DFT results

harmonic transition-state theory on rev-vdW-DF2 run on *SiF2CH3 → *SiFCH3 + *F over Ir(111) (remark: this method missed its lab check on barriers) finished: log10 of the forward rate coefficient in s⁻¹ at 200 °C = -1.8, log10 of the forward rate coefficient in s⁻¹ at 300 °C = 0.8, log10 of the forward rate coefficient in s⁻¹ at 400 °C = 2.5, log10(k_rev/s⁻¹) at 300 °C, per site at unit coverages = 9.7